Computed values

At the HSE06+D3 level, CSe<sub>2</sub> (Cmce, No. 64) (under an applied pressure of 0.5 GPa) shows a volume of 30 Å³/atom.

According to DFT (PBEsol), YFe2Al2 (I4/mmm) (no spin) has a volume of 16 Å³/atom.